Simulation summary

PaPt2Th (P2_1/c, monoclinic) by DFT (PBEsol) → formation energy per atom -0.95 eV atom⁻¹
BaPdF6 (barium hexafluoropalladate) (R-3, rhombohedral) by r2SCAN meta-GGA → formation energy per atom -2.62 eV atom⁻¹
Ca3Mg3Pd2Pt (P-62m, hexagonal) by r2SCAN meta-GGA → formation energy per atom -0.68 eV atom⁻¹
BrNZn2 (Pna2_1, orthorhombic) by r2SCAN meta-GGA → formation energy per atom -0.52 eV atom⁻¹
B2GeNb2 (P6_3/mmc, hexagonal) by r2SCAN meta-GGA → formation energy per atom -0.67 eV atom⁻¹
As2CaNi2Sc (P6_3/mmc, hexagonal) by r2SCAN meta-GGA → formation energy per atom -0.98 eV atom⁻¹
FeP4Si4 (P1, triclinic) by r2SCAN meta-GGA → formation energy per atom -0.27 eV atom⁻¹
As2IO4Y (Amm2, orthorhombic) by r2SCAN+rVV10 → formation energy per atom -1.97 eV atom⁻¹
BaCs3SbTe (P-6m2, hexagonal) by r2SCAN+rVV10 → formation energy per atom -1.10 eV atom⁻¹
As2BeNa (P4/nmm, tetragonal) by r2SCAN+rVV10 → formation energy per atom -0.32 eV atom⁻¹
Ca5MgP4 (Pmn2_1, orthorhombic) by r2SCAN+rVV10 → formation energy per atom -1.26 eV atom⁻¹
SrNpN3 (Ibam) by r2SCAN meta-GGA → formation energy per atom -1.16 eV atom⁻¹
HgN3O6Rb (R3, rhombohedral) by r2SCAN meta-GGA → formation energy per atom -0.53 eV atom⁻¹
FeNi2Si (P4/mmm, tetragonal) by r2SCAN meta-GGA → formation energy per atom -0.32 eV atom⁻¹
BeBrI (Pmc2_1, orthorhombic) by rev-vdW-DF2 → formation energy per atom -0.74 eV atom⁻¹
Cs2TeO3 (cesium tellurite) (P-3, trigonal) by r2SCAN meta-GGA → formation energy per atom -1.62 eV atom⁻¹